CsTl2BiF6 [R3] by PET-MAD-S 1.6 (machine-learned potential) -> bulk modulus 21 GPa
Mg2Y [I4/mmm] by DFT (LDA) -> bulk modulus 43 GPa